monoclinic ZnCuO2 (C2/m, no. 12) (bands: r2scan) was studied in r²SCAN, where its bandwidth W of the frontier d states equals 1.38 eV, its t_max (frontier d bands) equals 0.115 eV and its variation in orbital energy among the frontier d orbitals equals 0.00 eV.